## a bilayer of HfSSe (S-Hf-Se from the bottom) on ZrS2 in AbC CaB stacking, sites lettered from the bottom, anions in capitals, strained to a common lattice
rev-vdW-DF2 results
remark: not checked against measurements
potential step (top vacuum minus bottom vacuum): 27.2 mV

## 180°-rotated stack of monolayer MgBr2 on monolayer ZrSe2 with AbC CbA registry, stacking sequence read from the bottom up, capital letters denote anions, lattice-matched by strain
rev-vdW-DF2 results
remark: not checked against measurements
potential step (top vacuum minus bottom vacuum): 133.0 mV

## antiparallel bilayer of GaSe-type AlSe on HfSe2 midway between AbC AccA and AbC BaaB stacking, stacking sequence read from the bottom up, capital letters denote anions, lattice-matched by strain
HSE06-D3(BJ) on r²SCAN+rVV10 geometries results
remark: not checked against measurements
potential step (top vacuum minus bottom vacuum): 33.4 mV

## a bilayer of α-In2Se3-type Al2Se3 (fourfold side down) midway between AbBcA BcCaB and AbBcA CaAbC stacking, sites lettered from the bottom, anions in capitals
optB86b-vdW results
remark: not checked against measurements; rough, as the gap is nearly or fully closed
potential step (top vacuum minus bottom vacuum): -3320.4 mV

## bilayer of SnSSe (S-Sn-Se from the bottom) in AbC AbC stacking, stacking notation starts at the bottom, capitals mark anions
r²SCAN+rVV10 results
remark: not checked against measurements
potential step (top vacuum minus bottom vacuum): 525.7 mV
interlayer electron transfer (bottom to top): 2.64 ×10¹² cm⁻²

## ZrSSe (Se-Zr-S from the top) on SnSe2 in the AbC CbA stacking, stacking sequence read from the bottom up, capital letters denote anions, lattice-matched by strain
rev-vdW-DF2 results
remark: not checked against measurements
potential step (top vacuum minus bottom vacuum): -131.6 mV

## bilayer of GaSe-type GaInS2 (S-In-Ga-S from the bottom) on PtSe2 in AbC BaaB stacking, stacking sequence read from the bottom up, capital letters denote anions, lattice-matched by strain
optB86b-vdW results
remark: not checked against measurements
potential step (top vacuum minus bottom vacuum): 340.8 mV
interlayer shear mode frequency in the rigid-layer approximation: 15.2 cm^-1
interlayer breathing mode frequency in the rigid-layer approximation: 26.8 cm^-1

## parallel bilayer of CdI2-type ZnBr2 on HfSe2 in AbC CaB stacking, stacking sequence read from the bottom up, capital letters denote anions, lattice-matched by strain
HSE06-D3(BJ) on r²SCAN+rVV10 geometries results
remark: not checked against measurements
potential step (top vacuum minus bottom vacuum): 71.3 mV